First-principles data

[DFT (LDA)] Mn4Co3Pd in P4/mmm (remark: doubtful: it relaxed to a cell whose proportions differ from the given one's by over 8%): energy of formation = 0.14 eV per atom
[DFT-HSE06] tetragonal Ba2S5Zr2 in P4/mmm (remark: doubtful: it includes the strain energy of another functional's geometry): energy of formation = -1.90 eV per atom